Q: What does DFT (PBEsol) give for MoPt$_{2}$Ni$_{3}$Si$_{6}$ (P4mm, #99)?
A: The electronic DOS in a window of about ±0.4 eV centered on the Fermi energy is 0.337 states/eV per atom.

Q: What does DFT (PBEsol) give for ZrTiH2 (Pm) (+0.75% biaxial strain in the (001) plane)?
A: The electronic DOS in a window of about ±0.4 eV centered on the Fermi energy is 0.646 states/eV per atom.

Q: What does DFT (PBEsol) give for ordered Ta$_{0.25}$Nb$_{0.75}$Se$_{2}$ (P2/m, #10) (+1.5% [100] uniaxial strain)?
A: The electronic DOS in a window of about ±0.4 eV centered on the Fermi energy is 0.639 states/eV per atom.

Q: What does DFT (PBE) give for Pb$_{2}$CGe (P3m1, #156)?
A: The electronic DOS in a window of about ±0.4 eV centered on the Fermi energy is 0.290 states/eV per atom.